Calculated properties

compound  space group  theory  result
IrMn₂Te₆  P-31m  r2SCAN+rVV10  electrons per atom (filled shells, Mn 3d) 5.5; band centre from the Fermi level (filled shells, Mn 3d) -3.49 eV; electrons per atom (filled shells, Ir 5d) 8.1; band centre from the Fermi level (filled shells, Ir 5d) -2.88 eV; electrons per atom (filled shells, Te 5s) 1.9; band centre from the Fermi level (filled shells, Te 5s) -11.51 eV
Ir₂NbW  Pmmm  r2SCAN meta-GGA  unscreened plasma energy of free electrons 7.60 eV; least unscreened plasma energy over polarisations 7.38 eV; lowest plasmon 13.77 eV; sunlight absorbed by an opaque piece 37 %; daylight through a 10 nm film 13 %; width of hyperbolic range 0.00 eV